DFT results

We ran r2SCAN on tetragonal Rh₃Al in P4/mbm and found that its calculated band-gap energy is 0.00 eV.